We ran r2SCAN+rVV10 on the band of the Si-O stretch of OH bonded to Si (mixed with the motion of the slab's own bonds; bend of OH bonded to Si; 5 modes per cell) at the reacting site before the step O-H* + HfCl4 → O-HfCl3* + HCl on amorphous SiO₂ with 4.1 OH/nm² (1.5 nm² cell) (remark: such values missed their lab check in r2SCAN+rVV10; one small patch, and a learned potential made the glass) and found that its lowest harmonic frequency in the band is 941 1/cm, its position of the band's highest-lying mode in the harmonic approximation is 986 1/cm, its harmonic wavenumber for polarization perpendicular to the surface is 973 1/cm and its infrared absorption wavenumber (harmonic approx., in-plane field) is 957 1/cm.